crystal  symmetry  case  theory  remark  result
Ru2Co3Ni2  Cm  (010) surface, 3.6 Å film  PBEsol  -  density of states within about 0.2 eV of the Fermi level 1.789 states/eV per atom; spin polarisation near the Fermi level -13.92 %; largest spin moment on one atom 1.568 μB
Ti4Ru  R-3m  (11-20) surface, film thickness 4.4 Å  TM  -  density of states within about 0.2 eV of the Fermi level 1.674 states/eV per atom
Au4Ag3  Immm  -  r²SCAN  -  density of states within about 0.2 eV of the Fermi level 0.229 states/eV per atom
Pt3Te2  R32  (10-10) surface, film thickness 7.8 Å  PBEsol  -  density of states within about 0.2 eV of the Fermi level 0.451 states/eV per atom
AlCu  -  (010) film, about 8 Å thick (on the ordered crystal's own axes)  PBEsol  doubtful  density of states within about 0.2 eV of the Fermi level 0.390 states/eV per atom
Pt2ZnGa2  -  film, in (100) orientation,, thickness: approx. 14 Å, indexing: ordered cell, substitution: Al for outermost Ga  HSE06  -  density of states within about 0.2 eV of the Fermi level 0.243 states/eV per atom
Nb10Mo  C2/m  (001) surface, film thickness 12.3 Å  HSE06  -  density of states within about 0.2 eV of the Fermi level 0.964 states/eV per atom
SnTe2  R-3m  -  r2SCAN+D3(BJ)  -  density of states within about 0.2 eV of the Fermi level 0.359 states/eV per atom